Computed values

Task: estimate the r2SCAN result for WSi2P2 (P63/mmc).
Answer: theoretical density 5.59 g/cm3, energy above the convex hull of competing phases 156 meV per atom and cohesive energy 4.97 eV atom⁻¹

Q: What does r2SCAN+rVV10 give for orthorhombic Sr3TaF11 (Cmcm, No. 63)?
A: The ΔH_f is -4.04 eV atom⁻¹.

Task: estimate the HSE06 result for triclinic Bi11CuTa3ReO28 (P1, No. 1).
Answer: volume 15.2 Å³/atom

Q: What does HSE06 with spin-orbit coupling where it matters, averaged at 300 K, over all directions give for tetragonal Ag2ZnBe3Al2Te8 (P-4, No. 81)?
A: The ⟨m_h*⟩ (HSE06) is 0.52 m_e.